When a film, in (110) orientation, of YCu (t ≈ 7 Å, outermost Y atoms replaced with Zr) is calculated with DFT (LDA) (remark: doubtful), the vacuum work function is 4.05 eV.
We ran DFT-PBE on NbSiC2(11-20) surface (P3m1) (9.7 Å thick layer) and found that its vacuum work function is 3.85 eV.
We ran DFT-PBEsol on YVAl6(100) surface (I4mm) (6.0 Å thick layer) and found that its vacuum work function is 4.11 eV.
When AuCu(100) surface (Pmmn) (5.6 Å thick layer) is calculated with DFT-PBEsol, the vacuum work function is 4.83 eV.